monoclinic ZrO₂ (P2₁/c, no. 14), Sr substitutional on Zr, charge -1, spin 1/2, about C1 symmetry, nucleus: Zr with 7 O at 2.03 to 2.44 Å, 2.04 Å from the atom with the most spin
functional: PBEsol on HSE06 geometries
remark: this charge is never the stable one; the isotropic part is numerically unsure by about 3 MHz; the isotropic part lacks core polarization
⁹¹Zr Fermi contact term A_iso: 9.76 MHz